Computed values

[LDA] CoO (R-3m): electronic density of states near the Fermi level (within about 0.4 eV) = 0.992 states/eV per atom, largest local spin magnetic moment μ_spin = 2.296 Bohr magnetons; vs expt.: CoO (NaCl type): ordered moment = 3.8 μB (for Co, low temperature, type 2 structure, moment 11.5 deg from [001], neutron diffraction)
[LAK] KLaSTe (R3m): average electron effective mass = 0.68 m_0
[LDA] L11 NiCu (R-3m): ΔH_f = 0.00 eV atom⁻¹
[MACE-MPA-0 (machine-learned potential)] HfGeO4 (Pnc2) (remark: doubtful: it relaxed to a cell whose proportions differ from the given one's by over 8%): K_0 = 230 GPa; vs expt.: HfGeO4 (I41/a): bulk modulus = 242 GPa
[rev-vdW-DF2] h-BN (P63/mmc), -2% uniaxial strain along [11-20] (remark: doubtful): hole conductivity effective mass (directional harmonic mean) = 0.938 m_0
[r2SCAN] Lu2Si2O7 (Fd-3m), +1% uniaxial strain along [110], other dimensions held: nearest-neighbor distance averaged over all atoms = 1.886 Å, shortest bond length from Si to its first coordination sphere = 1.814 Å, maximum first-shell Si–neighbour separation r_max = 1.832 Å
[rigid-ion Morse (force field)] Ba2SrTi3O9 (P4mm), +3% biaxial strain in the (100) plane (remark: doubtful): mean atomic volume = 12.9 Å³ per atom
[PET-OMat-S (machine-learned potential)] ordered Cd0.5Zn0.5S0.75Se0.25 (P3m1): Voigt–Reuss–Hill shear modulus = 22.21 GPa, E_VRH = 58.73 GPa, C11 = 80.70 GPa, C12 = 40.46 GPa, C13 = 36.62 GPa, C33 = 109.0 GPa
[PET-MAD-S 1.6+D3(BJ) (machine-learned potential)] In2GaN3 (Cm), -1.2% uniaxial strain along [001]: mean atomic volume = 13.9 Å³ per atom
[r2SCAN] NaMgNdHg (F-43m) (remark: not the ground state): mean atomic volume = 27.7 Å³ per atom
[LDA] Li2SiO3 (Cmc21), -1.6% biaxial strain in the (100) plane: average electron effective mass = 0.58 m_0
[MACE-MPA-0 (machine-learned potential)] TiSi2O6 (C2/c): mean atomic volume = 12.1 Å³ per atom
[CHGNet 0.3.0+D3(BJ) (machine-learned potential)] CdGa2SnO6 (P-3m1), -2% biaxial strain in the (0001) plane: mean atomic volume = 12.3 Å³ per atom
[PBE+D3(BJ)] PbSnP2 (R3m), +3% biaxial strain in the (0001) plane (remark: without LO-TO splitting): highest Γ-point phonon frequency = 356 cm-1
[PBE] BaTiO3 (Amm2), -1.2% biaxial strain in the (100) plane: calculated band gap E_g = 2.26 eV; vs expt.: BaTiO3 (P4mm): band gap = 3.3 eV (n-type)
[vdW-DF-C09] wurtzite InP (P63mc): K_0 = 64 GPa; vs expt.: InP (cubic, F-43m): bulk modulus = 71 GPa